First-principles data

r2SCAN meta-GGA predicts that V2Mo4N7 [P63/mcm] has a mass density of 7.53 g/cm3, an energy above the lowest-energy combination of other phases of 105 meV atom⁻¹, a cohesion energy of 5.74 eV atom⁻¹ and a DOS(E_F) of 0.18 per eV per atom.